1. zinc-blende SiGe: PET-OMat-S (machine-learned potential) B$_0$ 72 GPa
2. BiSbSeTe$_2$, $\mathrm{Si_{Sb}}$ in a sheet, 1 in 4: LAK (remark: doubtful: it includes the strain energy of another functional's geometry) energy of substitution 1.38 eV
3. trigonal InAlAs$_2$ (P$\bar{3}$m1, trigonal): WC electronic DOS in a window of about ±0.2 eV centered on the Fermi energy 0.384 states/eV per atom, mean carrier speed at the Fermi energy 6.477 10⁵ m/s
4. rhombohedral HfNbCN (R3m, rhombohedral), $\mathrm{W_{Nb}}$, 1 in 7: r2SCAN meta-GGA energy of substitution 1.92 eV
5. orthorhombic NiZnAs$_2$Te$_2$ (Pmn2$_1$, orthorhombic): PET-OMat-S (machine-learned potential) (remark: doubtful: it relaxed to a cell whose proportions differ from the given one's by over 8%; without LO-TO splitting) highest phonon wavenumber at q = 0 (without LO–TO splitting) 257 cm^-1
6. Ta2AsP (Imm2), (010) surface, 6.8 Å film: DFT (PBE) specific surface energy 2.41 J/m^2
7. cristobalite-type GeO$_2$(001) surface (P4$_1$2$_1$2, tetragonal), 12.6 Å film: r2SCAN meta-GGA IP 8.34 eV
8. monoclinic SnSi$_2$O$_6$ (C2, monoclinic), $\mathrm{V_{Sn}}^{0}$, 36-atom cell: B3LYP (remark: doubtful) theoretical largest spacing between adjacent energy levels near the Fermi level 3.141 eV
9. orthorhombic NiGe: DFT (PBEsol) ΔH$_f$ -0.37 eV/atom
10. monoclinic GeSi$_{11}$ (Cm, monoclinic), $\mathrm{V_{Si}}^{0}$ (site 9 of 11), 36-atom cell, Si-rich: DFT (PBEsol) (remark: doubtful) formation energy 3.18 eV
11. rammelsbergite (NiAs$_2$), $\mathrm{Al_{Ni}}$, 12.5% Al: DFT (PBEsol) electronic DOS in a window of about ±0.4 eV centered on the Fermi energy 0.365 states/eV per atom
12. rhombohedral Sn$_2$CGe(11$\bar{2}$0) surface (R3m, rhombohedral), 7.8 Å film: DFT (PBE) (remark: doubtful: it includes the strain energy of another functional's geometry) specific surface energy 0.52 J/m^2